Simulation summary

Compound	Symmetry	System	Functional	Energy change of the overall reaction per etched atom [eV]
bulk LaCl3 crystal	P63/m	etch reaction LaCl3(s) + 3 HBr(g) → LaBr3(g) + 3 HCl(g)	r²SCAN+rVV10	3.31